Computed values

PBEsol ΔSCF on r2SCAN+rVV10 geometries predicts that a surface Ru atom (bonded to 6 Al and 4 Ru, and to N of the adsorbate; 0.1 Å above the adsorbate-free surface's top heavy atom; one of 2 alike) beside adsorbed atomic N on clean RuAl(110) (areal coverage of 1.00 per square nanometer) (remark: its lab check passed, but had no case like this) has a core-level Ru 3d5/2 binding-energy shift (relative to the substrate's own line) of 0.67 eV.